Relaxed structures from a DFT study of these cases:
- a 2-atom Ir cluster on bare C54-TiSi2(001)
- a single Ir adatom on bare C54-TiSi2(001)
- a 3-atom Ir cluster on bare C54-TiSi2(001)

They can include metastable forms and reference structures, such as a clean host or a free molecule. Learned potentials proposed many of the starting structures, and made any amorphous part.

A slab (IrSi64Ti32), relaxed in r2SCAN+rVV10 with the first 48 atoms held:
97
Lattice="12.5473 0 0 -1.763 12.492 0 0 0 25" pbc="T T F"
Si 4.962 0.254 2
Ti 2.242 0.781 2
Si 12.07 1.307 2
Si 9.447 1.816 2
Ti 6.727 2.342 2
Si 4.008 2.869 2
Si 1.384 3.377 2
Ti 11.212 3.904 2
Si 8.493 4.43 2
Si 5.869 4.938 2
Ti 3.15 5.465 2
Si 0.43 5.992 2
Si 10.354 6.5 2
Ti 7.634 7.027 2
Si 4.915 7.553 2
Si 2.292 8.062 2
Ti -0.428 8.588 2
Si 9.4 9.115 2
Si 6.776 9.623 2
Ti 4.057 10.15 2
Si 1.338 10.676 2
Si -1.286 11.184 2
Ti 8.542 11.711 2
Si 5.822 12.238 2
Ti 0 0 4.127
Si 9.828 0.527 4.127
Si 7.204 1.035 4.127
Ti 4.485 1.562 4.127
Si 1.765 2.088 4.127
Si 11.689 2.596 4.127
Ti 8.97 3.123 4.127
Si 6.25 3.65 4.127
Si 3.627 4.158 4.127
Ti 0.907 4.684 4.127
Si 10.735 5.211 4.127
Si 8.111 5.719 4.127
Ti 5.392 6.246 4.127
Si 2.673 6.773 4.127
Si 0.049 7.281 4.127
Ti 9.877 7.807 4.127
Si 7.158 8.334 4.127
Si 4.534 8.842 4.127
Ti 1.814 9.369 4.127
Si -0.905 9.896 4.127
Si 9.019 10.404 4.127
Ti 6.299 10.93 4.127
Si 3.58 11.457 4.127
Si 0.956 11.965 4.127
Si -0.24 3.873 6.131
Si 0.986 1.008 6.21
Si 8.127 2.036 6.248
Si 5.377 2.676 6.204
Si 4.426 5.299 6.245
Si 6.334 7.257 6.244
Ti 3.588 7.8 6.223
Ti 8.109 9.362 6.247
Si 5.385 9.871 6.239
Si 3.557 0.48 6.312
Ti 10.728 1.564 6.299
Ti 2.732 3.087 6.29
Si 9.78 4.17 6.341
Ti 7.142 4.669 6.326
Si 1.804 5.659 6.303
Ti 11.603 6.304 6.28
Si 8.93 6.794 6.291
Si 0.889 8.31 6.28
Si 10.838 8.855 6.291
Si 2.768 10.357 6.318
Si 9.843 11.439 6.278
Si 7.288 11.89 6.324
Ti 6.283 0.043 6.448
Ti 0.03 10.984 6.453
Ir 0.164 2.516 7.942
Si 6.946 2.637 8.237
Si 4.737 1.518 8.318
Ti 4.668 4.026 8.325
Si 6.648 6.086 8.339
Si 12.366 0.137 8.364
Ti 8.741 0.752 8.399
Ti 2.281 1.214 8.433
Ti 9.467 5.553 8.429
Ti 1.371 6.886 8.404
Si 11.122 7.618 8.434
Si 8.522 8.095 8.407
Ti 5.903 8.542 8.372
Ti 10.264 10.123 8.44
Si 5.136 10.898 8.399
Si 10.285 3.021 8.477
Si 1.905 4.192 8.499
Si -0.482 4.906 8.453
Si 4.124 6.646 8.462
Si 3.25 8.948 8.464
Si 0.481 9.333 8.464
Si 7.641 10.537 8.522
Ti 2.419 11.566 8.512
Si -0.098 11.409 9.323
Si 6.451 0.365 9.469

A slab (IrSi64Ti32), relaxed in RPBE with the first 48 atoms held:
97
Lattice="12.5473 0 0 -1.763 12.492 0 0 0 25" pbc="T T F"
Si 4.962 0.254 2
Ti 2.242 0.781 2
Si 12.07 1.307 2
Si 9.447 1.816 2
Ti 6.727 2.342 2
Si 4.008 2.869 2
Si 1.384 3.377 2
Ti 11.212 3.904 2
Si 8.493 4.43 2
Si 5.869 4.938 2
Ti 3.15 5.465 2
Si 0.43 5.992 2
Si 10.354 6.5 2
Ti 7.634 7.027 2
Si 4.915 7.553 2
Si 2.292 8.062 2
Ti -0.428 8.588 2
Si 9.4 9.115 2
Si 6.776 9.623 2
Ti 4.057 10.15 2
Si 1.338 10.676 2
Si -1.286 11.184 2
Ti 8.542 11.711 2
Si 5.822 12.238 2
Ti 0 0 4.127
Si 9.828 0.527 4.127
Si 7.204 1.035 4.127
Ti 4.485 1.562 4.127
Si 1.765 2.088 4.127
Si 11.689 2.596 4.127
Ti 8.97 3.123 4.127
Si 6.25 3.65 4.127
Si 3.627 4.158 4.127
Ti 0.907 4.684 4.127
Si 10.735 5.211 4.127
Si 8.111 5.719 4.127
Ti 5.392 6.246 4.127
Si 2.673 6.773 4.127
Si 0.049 7.281 4.127
Ti 9.877 7.807 4.127
Si 7.158 8.334 4.127
Si 4.534 8.842 4.127
Ti 1.814 9.369 4.127
Si -0.905 9.896 4.127
Si 9.019 10.404 4.127
Ti 6.299 10.93 4.127
Si 3.58 11.457 4.127
Si 0.956 11.965 4.127
Si -0.224 3.865 6.166
Si 0.976 1.014 6.253
Ti 10.725 1.566 6.33
Si 8.11 2.049 6.297
Si 5.392 2.659 6.256
Ti 2.72 3.102 6.316
Ti 7.148 4.672 6.347
Si 4.425 5.288 6.278
Si 1.807 5.665 6.342
Ti 11.608 6.303 6.305
Si 8.93 6.791 6.326
Si 6.335 7.257 6.283
Ti 3.586 7.801 6.258
Si 0.884 8.315 6.314
Si 10.836 8.852 6.335
Ti 8.108 9.357 6.279
Si 5.377 9.879 6.282
Si 9.847 11.441 6.322
Si 3.561 0.493 6.358
Si 9.79 4.18 6.369
Si 2.762 10.364 6.352
Si 7.28 11.895 6.353
Ti 6.288 0.036 6.478
Ti 0.033 10.984 6.492
Ir 0.161 2.528 8.022
Si 4.796 1.518 8.401
Si 7.05 2.728 8.373
Ti 4.695 4.022 8.403
Si 6.642 6.068 8.405
Ti 5.898 8.539 8.442
Si 12.312 0.154 8.47
Ti 8.777 0.748 8.472
Ti 2.3 1.239 8.512
Si 10.255 3.021 8.528
Si -0.497 4.943 8.54
Ti 9.436 5.538 8.504
Si 4.104 6.63 8.514
Ti 1.375 6.893 8.483
Si 11.148 7.581 8.509
Si 8.526 8.09 8.475
Si 3.238 8.961 8.525
Si 0.516 9.354 8.53
Ti 10.268 10.118 8.523
Si 5.138 10.919 8.476
Si 1.927 4.206 8.57
Si 7.651 10.541 8.574
Ti 2.419 11.562 8.592
Si -0.108 11.428 9.438
Si 6.484 0.376 9.628

A slab (IrSi64Ti32), relaxed in PBEsol with the first 48 atoms held:
97
Lattice="12.5473 0 0 -1.763 12.492 0 0 0 25" pbc="T T F"
Si 4.962 0.254 2
Ti 2.242 0.781 2
Si 12.07 1.307 2
Si 9.447 1.816 2
Ti 6.727 2.342 2
Si 4.008 2.869 2
Si 1.384 3.377 2
Ti 11.212 3.904 2
Si 8.493 4.43 2
Si 5.869 4.938 2
Ti 3.15 5.465 2
Si 0.43 5.992 2
Si 10.354 6.5 2
Ti 7.634 7.027 2
Si 4.915 7.553 2
Si 2.292 8.062 2
Ti -0.428 8.588 2
Si 9.4 9.115 2
Si 6.776 9.623 2
Ti 4.057 10.15 2
Si 1.338 10.676 2
Si -1.286 11.184 2
Ti 8.542 11.711 2
Si 5.822 12.238 2
Ti 0 0 4.127
Si 9.828 0.527 4.127
Si 7.204 1.035 4.127
Ti 4.485 1.562 4.127
Si 1.765 2.088 4.127
Si 11.689 2.596 4.127
Ti 8.97 3.123 4.127
Si 6.25 3.65 4.127
Si 3.627 4.158 4.127
Ti 0.907 4.684 4.127
Si 10.735 5.211 4.127
Si 8.111 5.719 4.127
Ti 5.392 6.246 4.127
Si 2.673 6.773 4.127
Si 0.049 7.281 4.127
Ti 9.877 7.807 4.127
Si 7.158 8.334 4.127
Si 4.534 8.842 4.127
Ti 1.814 9.369 4.127
Si -0.905 9.896 4.127
Si 9.019 10.404 4.127
Ti 6.299 10.93 4.127
Si 3.58 11.457 4.127
Si 0.956 11.965 4.127
Si -0.221 3.87 6.128
Si 0.976 1.016 6.209
Si 8.132 2.036 6.248
Si 5.384 2.667 6.206
Si 4.438 5.289 6.24
Si 6.322 7.259 6.237
Ti 3.588 7.801 6.218
Ti 8.107 9.357 6.244
Si 5.394 9.87 6.234
Si 3.558 0.486 6.307
Ti 10.729 1.564 6.3
Ti 2.731 3.092 6.288
Si 9.784 4.178 6.323
Ti 7.147 4.668 6.318
Si 1.798 5.666 6.296
Ti 11.61 6.301 6.269
Si 8.943 6.787 6.28
Si 0.899 8.306 6.266
Si 10.826 8.855 6.287
Si 2.754 10.364 6.31
Si 9.846 11.442 6.282
Si 7.269 11.898 6.305
Ti 6.284 0.039 6.436
Ti 0.03 10.985 6.435
Ir 0.168 2.529 7.952
Si 4.738 1.53 8.311
Si 7.009 2.696 8.268
Ti 4.708 4.02 8.32
Si 6.651 6.081 8.328
Si 12.285 0.165 8.386
Ti 8.751 0.751 8.383
Ti 2.272 1.219 8.413
Si 10.262 3.015 8.446
Ti 9.462 5.545 8.415
Si 4.096 6.613 8.417
Ti 1.361 6.904 8.396
Si 11.143 7.603 8.418
Si 8.53 8.064 8.385
Ti 5.895 8.535 8.356
Si 3.229 8.959 8.443
Si 0.51 9.35 8.441
Ti 10.262 10.119 8.43
Si 5.111 10.891 8.395
Si 1.931 4.229 8.46
Si -0.492 4.928 8.45
Si 7.636 10.575 8.468
Ti 2.413 11.579 8.496
Si -0.119 11.427 9.267
Si 6.464 0.387 9.442

A slab (Ir2Si64Ti32), relaxed in r2SCAN+rVV10 with the first 48 atoms held:
98
Lattice="12.5473 0 0 -1.763 12.492 0 0 0 25" pbc="T T F"
Si 4.962 0.254 2
Ti 2.242 0.781 2
Si 12.07 1.307 2
Si 9.447 1.816 2
Ti 6.727 2.342 2
Si 4.008 2.869 2
Si 1.384 3.377 2
Ti 11.212 3.904 2
Si 8.493 4.43 2
Si 5.869 4.938 2
Ti 3.15 5.465 2
Si 0.43 5.992 2
Si 10.354 6.5 2
Ti 7.634 7.027 2
Si 4.915 7.553 2
Si 2.292 8.062 2
Ti -0.428 8.588 2
Si 9.4 9.115 2
Si 6.776 9.623 2
Ti 4.057 10.15 2
Si 1.338 10.676 2
Si -1.286 11.184 2
Ti 8.542 11.711 2
Si 5.822 12.238 2
Ti 0 0 4.127
Si 9.828 0.527 4.127
Si 7.204 1.035 4.127
Ti 4.485 1.562 4.127
Si 1.765 2.088 4.127
Si 11.689 2.596 4.127
Ti 8.97 3.123 4.127
Si 6.25 3.65 4.127
Si 3.627 4.158 4.127
Ti 0.907 4.684 4.127
Si 10.735 5.211 4.127
Si 8.111 5.719 4.127
Ti 5.392 6.246 4.127
Si 2.673 6.773 4.127
Si 0.049 7.281 4.127
Ti 9.877 7.807 4.127
Si 7.158 8.334 4.127
Si 4.534 8.842 4.127
Ti 1.814 9.369 4.127
Si -0.905 9.896 4.127
Si 9.019 10.404 4.127
Ti 6.299 10.93 4.127
Si 3.58 11.457 4.127
Si 0.956 11.965 4.127
Si 9.755 4.287 6.201
Si 10.828 8.82 6.234
Ti 8.056 9.399 6.213
Si 2.722 10.433 6.243
Ti 0.017 10.917 6.222
Si 9.827 11.463 6.227
Ti 4.542 12.472 6.24
Si 3.552 0.54 6.269
Si 0.946 1.02 6.308
Si 8.02 2.039 6.284
Si 5.49 2.521 6.268
Si 0.058 3.561 6.286
Ti 7.179 4.711 6.317
Si 4.499 5.181 6.316
Si 1.886 5.752 6.262
Si 8.931 6.865 6.268
Si 6.276 7.329 6.272
Ti 3.591 7.812 6.316
Si 0.88 8.323 6.315
Si 5.335 9.937 6.295
Si 7.25 11.948 6.294
Ti 10.748 1.569 6.383
Ti 2.724 3.122 6.36
Ti 11.656 6.236 6.39
Ir 11.025 3.854 8.112
Ir 1.015 4.728 8.197
Si 3.143 9.343 8.341
Si 11.272 0.008 8.392
Si 3.401 1.717 8.446
Si 8.622 3.156 8.37
Ti 5.357 3.809 8.376
Ti 9.144 5.628 8.423
Si 6.572 6.206 8.381
Si 11.031 7.764 8.434
Si 8.477 8.262 8.44
Ti 5.766 8.644 8.403
Si 0.449 9.619 8.388
Ti 10.346 10.146 8.351
Si 7.663 10.59 8.434
Si 4.818 11.205 8.448
Ti 2.178 11.699 8.399
Si -0.452 12.123 8.379
Ti 8.409 0.622 8.473
Si 5.793 1.063 8.547
Si 4.149 6.227 8.538
Ti 1.691 7.169 8.507
Ti 0.629 2.132 8.6
Si 2.937 3.91 9.108
Si -0.751 5.798 9.344
Si 10.551 1.929 9.403

A slab (Ir2Si64Ti32), relaxed in RPBE with the first 48 atoms held:
98
Lattice="12.5473 0 0 -1.763 12.492 0 0 0 25" pbc="T T F"
Si 4.962 0.254 2
Ti 2.242 0.781 2
Si 12.07 1.307 2
Si 9.447 1.816 2
Ti 6.727 2.342 2
Si 4.008 2.869 2
Si 1.384 3.377 2
Ti 11.212 3.904 2
Si 8.493 4.43 2
Si 5.869 4.938 2
Ti 3.15 5.465 2
Si 0.43 5.992 2
Si 10.354 6.5 2
Ti 7.634 7.027 2
Si 4.915 7.553 2
Si 2.292 8.062 2
Ti -0.428 8.588 2
Si 9.4 9.115 2
Si 6.776 9.623 2
Ti 4.057 10.15 2
Si 1.338 10.676 2
Si -1.286 11.184 2
Ti 8.542 11.711 2
Si 5.822 12.238 2
Ti 0 0 4.127
Si 9.828 0.527 4.127
Si 7.204 1.035 4.127
Ti 4.485 1.562 4.127
Si 1.765 2.088 4.127
Si 11.689 2.596 4.127
Ti 8.97 3.123 4.127
Si 6.25 3.65 4.127
Si 3.627 4.158 4.127
Ti 0.907 4.684 4.127
Si 10.735 5.211 4.127
Si 8.111 5.719 4.127
Ti 5.392 6.246 4.127
Si 2.673 6.773 4.127
Si 0.049 7.281 4.127
Ti 9.877 7.807 4.127
Si 7.158 8.334 4.127
Si 4.534 8.842 4.127
Ti 1.814 9.369 4.127
Si -0.905 9.896 4.127
Si 9.019 10.404 4.127
Ti 6.299 10.93 4.127
Si 3.58 11.457 4.127
Si 0.956 11.965 4.127
Si 9.764 4.283 6.242
Ti 8.056 9.398 6.248
Si 3.55 0.538 6.305
Si 8.017 2.047 6.323
Si 5.484 2.528 6.299
Si 0.054 3.56 6.324
Ti 7.178 4.714 6.343
Si 1.894 5.746 6.304
Si 8.929 6.862 6.31
Si 6.284 7.324 6.31
Ti 3.59 7.812 6.344
Si 10.815 8.822 6.27
Si 5.338 9.933 6.327
Si 2.726 10.423 6.285
Ti 0.015 10.921 6.251
Si 9.828 11.469 6.266
Si 7.243 11.95 6.334
Ti 4.538 12.472 6.272
Si 0.94 1.018 6.355
Ti 10.746 1.576 6.421
Ti 2.722 3.129 6.405
Si 4.495 5.186 6.361
Ti -0.88 6.23 6.431
Si 0.877 8.333 6.353
Ir 11.022 3.848 8.196
Ir 1.025 4.713 8.28
Si 8.579 3.17 8.444
Si 3.145 9.319 8.415
Ti 10.332 10.141 8.423
Si 11.244 0.014 8.457
Ti 8.398 0.63 8.548
Si 3.388 1.706 8.512
Ti 5.383 3.801 8.453
Ti 9.159 5.645 8.515
Si 6.572 6.192 8.45
Si 11.113 7.775 8.493
Si 8.49 8.245 8.49
Ti 5.771 8.642 8.48
Si 0.44 9.657 8.471
Si 7.641 10.592 8.5
Si 4.834 11.198 8.508
Ti 2.184 11.692 8.471
Si -0.447 12.099 8.461
Si 5.796 1.075 8.608
Si 4.123 6.235 8.613
Ti 1.642 7.17 8.575
Ti 0.624 2.111 8.694
Si 2.959 3.904 9.228
Si 10.535 1.931 9.537
Si -0.747 5.79 9.482

A slab (Ir2Si64Ti32), relaxed in PBEsol with the first 48 atoms held:
98
Lattice="12.5473 0 0 -1.763 12.492 0 0 0 25" pbc="T T F"
Si 4.962 0.254 2
Ti 2.242 0.781 2
Si 12.07 1.307 2
Si 9.447 1.816 2
Ti 6.727 2.342 2
Si 4.008 2.869 2
Si 1.384 3.377 2
Ti 11.212 3.904 2
Si 8.493 4.43 2
Si 5.869 4.938 2
Ti 3.15 5.465 2
Si 0.43 5.992 2
Si 10.354 6.5 2
Ti 7.634 7.027 2
Si 4.915 7.553 2
Si 2.292 8.062 2
Ti -0.428 8.588 2
Si 9.4 9.115 2
Si 6.776 9.623 2
Ti 4.057 10.15 2
Si 1.338 10.676 2
Si -1.286 11.184 2
Ti 8.542 11.711 2
Si 5.822 12.238 2
Ti 0 0 4.127
Si 9.828 0.527 4.127
Si 7.204 1.035 4.127
Ti 4.485 1.562 4.127
Si 1.765 2.088 4.127
Si 11.689 2.596 4.127
Ti 8.97 3.123 4.127
Si 6.25 3.65 4.127
Si 3.627 4.158 4.127
Ti 0.907 4.684 4.127
Si 10.735 5.211 4.127
Si 8.111 5.719 4.127
Ti 5.392 6.246 4.127
Si 2.673 6.773 4.127
Si 0.049 7.281 4.127
Ti 9.877 7.807 4.127
Si 7.158 8.334 4.127
Si 4.534 8.842 4.127
Ti 1.814 9.369 4.127
Si -0.905 9.896 4.127
Si 9.019 10.404 4.127
Ti 6.299 10.93 4.127
Si 3.58 11.457 4.127
Si 0.956 11.965 4.127
Si 9.749 4.279 6.201
Si 10.811 8.829 6.226
Ti 8.06 9.4 6.21
Si 2.713 10.428 6.242
Ti 0.018 10.916 6.216
Si 9.842 11.46 6.221
Ti 4.537 12.47 6.229
Si 3.563 0.536 6.263
Si 0.937 1.016 6.301
Si 8.024 2.041 6.279
Si 5.481 2.524 6.271
Si 0.046 3.562 6.275
Ti 7.174 4.711 6.316
Si 4.5 5.183 6.31
Si 1.891 5.754 6.261
Si 8.933 6.864 6.265
Si 6.269 7.334 6.262
Ti 3.59 7.811 6.306
Si 0.884 8.328 6.305
Si 5.348 9.932 6.284
Si 7.241 11.951 6.285
Ti 10.75 1.568 6.379
Ti 2.715 3.124 6.357
Ti 11.66 6.233 6.388
Ir 11.02 3.852 8.115
Ir 1 4.716 8.188
Si 3.157 9.314 8.334
Ti 10.344 10.149 8.343
Si 11.268 0.011 8.383
Si 3.357 1.703 8.441
Si 8.561 3.181 8.37
Ti 5.347 3.832 8.375
Ti 9.168 5.639 8.419
Si 6.584 6.205 8.365
Si 11.074 7.776 8.415
Si 8.488 8.239 8.411
Ti 5.785 8.645 8.397
Si 0.455 9.64 8.383
Si 7.648 10.61 8.409
Si 4.846 11.198 8.418
Ti 2.202 11.697 8.388
Si -0.431 12.123 8.373
Ti 8.404 0.634 8.457
Si 5.798 1.123 8.476
Si 4.13 6.282 8.503
Ti 1.63 7.165 8.483
Ti 0.608 2.129 8.575
Si 2.948 3.938 9.067
Si -0.755 5.794 9.342
Si 10.511 1.933 9.373

A slab (Ir3Si64Ti32), relaxed in r2SCAN+rVV10 with the first 48 atoms held:
99
Lattice="12.5473 0 0 -1.763 12.492 0 0 0 25" pbc="T T F"
Si 4.962 0.254 2
Ti 2.242 0.781 2
Si 12.07 1.307 2
Si 9.447 1.816 2
Ti 6.727 2.342 2
Si 4.008 2.869 2
Si 1.384 3.377 2
Ti 11.212 3.904 2
Si 8.493 4.43 2
Si 5.869 4.938 2
Ti 3.15 5.465 2
Si 0.43 5.992 2
Si 10.354 6.5 2
Ti 7.634 7.027 2
Si 4.915 7.553 2
Si 2.292 8.062 2
Ti -0.428 8.588 2
Si 9.4 9.115 2
Si 6.776 9.623 2
Ti 4.057 10.15 2
Si 1.338 10.676 2
Si -1.286 11.184 2
Ti 8.542 11.711 2
Si 5.822 12.238 2
Ti 0 0 4.127
Si 9.828 0.527 4.127
Si 7.204 1.035 4.127
Ti 4.485 1.562 4.127
Si 1.765 2.088 4.127
Si 11.689 2.596 4.127
Ti 8.97 3.123 4.127
Si 6.25 3.65 4.127
Si 3.627 4.158 4.127
Ti 0.907 4.684 4.127
Si 10.735 5.211 4.127
Si 8.111 5.719 4.127
Ti 5.392 6.246 4.127
Si 2.673 6.773 4.127
Si 0.049 7.281 4.127
Ti 9.877 7.807 4.127
Si 7.158 8.334 4.127
Si 4.534 8.842 4.127
Ti 1.814 9.369 4.127
Si -0.905 9.896 4.127
Si 9.019 10.404 4.127
Ti 6.299 10.93 4.127
Si 3.58 11.457 4.127
Si 0.956 11.965 4.127
Si 8.085 2.085 6.213
Si 5.346 2.71 6.23
Si -0.199 3.82 6.163
Si 1.816 5.724 6.244
Ti 11.637 6.259 6.225
Si 8.956 6.745 6.243
Ti 3.593 7.833 6.222
Si 0.851 8.332 6.236
Si 7.135 12.014 6.197
Si 3.68 0.44 6.286
Si 0.801 1.044 6.272
Ti 10.746 1.551 6.299
Si 9.877 4.095 6.31
Ti 7.159 4.667 6.322
Si 4.414 5.276 6.27
Si 6.311 7.28 6.284
Si 10.803 8.798 6.307
Si 5.349 9.915 6.293
Si 2.792 10.382 6.323
Ti 6.287 0.023 6.385
Ti 2.72 3.111 6.383
Ti 8.097 9.386 6.388
Ti 0.015 10.902 6.381
Si 9.979 11.455 6.35
Ir 2.178 0.645 8.12
Ir 0.444 2.755 8.067
Si 6.907 2.642 8.234
Si 8.317 11.448 8.169
Ir 4.688 1.641 8.255
Ti 8.781 0.993 8.379
Si 2.086 4.652 8.427
Ti 9.397 5.339 8.36
Si 6.697 6.09 8.373
Si 3.861 6.635 8.425
Ti 1.243 6.994 8.381
Si 11.159 7.394 8.417
Si 8.592 7.753 8.404
Ti 5.757 8.519 8.417
Si 0.565 9.393 8.429
Si 5.708 11.11 8.389
Ti 4.815 4.209 8.513
Si -0.462 5.012 8.491
Si 3.071 8.929 8.51
Ti 10.236 9.92 8.521
Ti 12.11 0.397 8.645
Si 10.623 2.906 8.595
Ti 2.403 11.485 8.604
Si 6.382 0.423 9.346
Si 2.753 2.619 9.297
Si -0.264 11.294 9.398
Si 7.786 9.583 9.527

A slab (Ir3Si64Ti32), relaxed in RPBE with the first 48 atoms held:
99
Lattice="12.5473 0 0 -1.763 12.492 0 0 0 25" pbc="T T F"
Si 4.962 0.254 2
Ti 2.242 0.781 2
Si 12.07 1.307 2
Si 9.447 1.816 2
Ti 6.727 2.342 2
Si 4.008 2.869 2
Si 1.384 3.377 2
Ti 11.212 3.904 2
Si 8.493 4.43 2
Si 5.869 4.938 2
Ti 3.15 5.465 2
Si 0.43 5.992 2
Si 10.354 6.5 2
Ti 7.634 7.027 2
Si 4.915 7.553 2
Si 2.292 8.062 2
Ti -0.428 8.588 2
Si 9.4 9.115 2
Si 6.776 9.623 2
Ti 4.057 10.15 2
Si 1.338 10.676 2
Si -1.286 11.184 2
Ti 8.542 11.711 2
Si 5.822 12.238 2
Ti 0 0 4.127
Si 9.828 0.527 4.127
Si 7.204 1.035 4.127
Ti 4.485 1.562 4.127
Si 1.765 2.088 4.127
Si 11.689 2.596 4.127
Ti 8.97 3.123 4.127
Si 6.25 3.65 4.127
Si 3.627 4.158 4.127
Ti 0.907 4.684 4.127
Si 10.735 5.211 4.127
Si 8.111 5.719 4.127
Ti 5.392 6.246 4.127
Si 2.673 6.773 4.127
Si 0.049 7.281 4.127
Ti 9.877 7.807 4.127
Si 7.158 8.334 4.127
Si 4.534 8.842 4.127
Ti 1.814 9.369 4.127
Si -0.905 9.896 4.127
Si 9.019 10.404 4.127
Ti 6.299 10.93 4.127
Si 3.58 11.457 4.127
Si 0.956 11.965 4.127
Si -0.182 3.803 6.197
Si 7.154 12.001 6.24
Si 3.678 0.443 6.327
Si 0.809 1.039 6.312
Ti 10.75 1.554 6.329
Si 8.082 2.09 6.253
Si 5.36 2.707 6.274
Si 9.886 4.1 6.329
Ti 7.165 4.673 6.333
Si 4.419 5.274 6.313
Si 1.818 5.72 6.281
Ti 11.642 6.255 6.257
Si 8.954 6.741 6.279
Si 6.312 7.282 6.325
Ti 3.591 7.83 6.255
Si 0.852 8.335 6.273
Si 10.797 8.8 6.347
Si 5.353 9.911 6.332
Ti 6.283 0.027 6.419
Ti 2.722 3.107 6.421
Ti 8.097 9.376 6.421
Si 2.788 10.382 6.362
Ti 0.012 10.908 6.419
Si 9.96 11.461 6.405
Ir 0.441 2.755 8.15
Ir 2.186 0.647 8.202
Ir 4.711 1.651 8.343
Si 6.951 2.709 8.328
Si 8.274 11.391 8.273
Ti 8.791 0.994 8.448
Ti 9.362 5.289 8.425
Si 6.693 6.072 8.436
Ti 1.237 6.995 8.447
Si 2.095 4.653 8.492
Si 3.873 6.648 8.503
Si 11.149 7.37 8.487
Si 8.593 7.74 8.477
Ti 5.763 8.519 8.499
Si 0.554 9.403 8.497
Si 5.637 11.105 8.467
Ti 4.82 4.222 8.604
Si -0.484 5.011 8.575
Si 3.086 8.941 8.566
Ti 10.246 9.906 8.609
Ti 12.081 0.383 8.732
Si 10.62 2.87 8.695
Ti 2.427 11.486 8.689
Si 2.758 2.62 9.429
Si 6.402 0.456 9.497
Si -0.26 11.303 9.529
Si 7.803 9.539 9.706

A slab (Ir3Si64Ti32), relaxed in PBEsol with the first 48 atoms held:
99
Lattice="12.5473 0 0 -1.763 12.492 0 0 0 25" pbc="T T F"
Si 4.962 0.254 2
Ti 2.242 0.781 2
Si 12.07 1.307 2
Si 9.447 1.816 2
Ti 6.727 2.342 2
Si 4.008 2.869 2
Si 1.384 3.377 2
Ti 11.212 3.904 2
Si 8.493 4.43 2
Si 5.869 4.938 2
Ti 3.15 5.465 2
Si 0.43 5.992 2
Si 10.354 6.5 2
Ti 7.634 7.027 2
Si 4.915 7.553 2
Si 2.292 8.062 2
Ti -0.428 8.588 2
Si 9.4 9.115 2
Si 6.776 9.623 2
Ti 4.057 10.15 2
Si 1.338 10.676 2
Si -1.286 11.184 2
Ti 8.542 11.711 2
Si 5.822 12.238 2
Ti 0 0 4.127
Si 9.828 0.527 4.127
Si 7.204 1.035 4.127
Ti 4.485 1.562 4.127
Si 1.765 2.088 4.127
Si 11.689 2.596 4.127
Ti 8.97 3.123 4.127
Si 6.25 3.65 4.127
Si 3.627 4.158 4.127
Ti 0.907 4.684 4.127
Si 10.735 5.211 4.127
Si 8.111 5.719 4.127
Ti 5.392 6.246 4.127
Si 2.673 6.773 4.127
Si 0.049 7.281 4.127
Ti 9.877 7.807 4.127
Si 7.158 8.334 4.127
Si 4.534 8.842 4.127
Ti 1.814 9.369 4.127
Si -0.905 9.896 4.127
Si 9.019 10.404 4.127
Ti 6.299 10.93 4.127
Si 3.58 11.457 4.127
Si 0.956 11.965 4.127
Si 8.088 2.093 6.217
Si 5.347 2.706 6.229
Si -0.19 3.826 6.158
Si 1.803 5.728 6.237
Ti 11.64 6.264 6.221
Si 8.968 6.74 6.238
Ti 3.592 7.828 6.212
Si 0.865 8.336 6.23
Si 7.13 12.011 6.194
Si 3.68 0.447 6.281
Si 0.796 1.052 6.263
Ti 10.746 1.549 6.292
Si 9.867 4.097 6.307
Ti 7.162 4.666 6.311
Si 4.427 5.278 6.266
Si 6.309 7.281 6.27
Si 10.792 8.807 6.297
Si 5.353 9.903 6.283
Si 2.78 10.381 6.317
Si 9.982 11.453 6.342
Ti 6.283 0.021 6.385
Ti 2.721 3.108 6.383
Ti 8.091 9.384 6.384
Ti 0.015 10.908 6.377
Ir 2.174 0.66 8.113
Ir 0.436 2.759 8.071
Si 8.324 11.449 8.158
Ir 4.685 1.644 8.258
Si 6.922 2.677 8.256
Ti 8.766 0.976 8.364
Si 2.089 4.659 8.417
Ti 9.409 5.351 8.358
Si 6.685 6.075 8.354
Si 3.894 6.63 8.398
Ti 1.264 7.003 8.366
Si 11.174 7.417 8.4
Si 8.588 7.755 8.394
Ti 5.764 8.509 8.401
Si 0.549 9.393 8.42
Si 5.671 11.085 8.389
Ti 4.802 4.195 8.497
Si -0.463 5.022 8.482
Si 3.102 8.967 8.455
Ti 10.233 9.922 8.508
Ti 12.103 0.401 8.623
Si 10.595 2.902 8.551
Ti 2.392 11.498 8.579
Si 6.38 0.429 9.325
Si 2.745 2.623 9.3
Si -0.288 11.306 9.365
Si 7.773 9.591 9.505
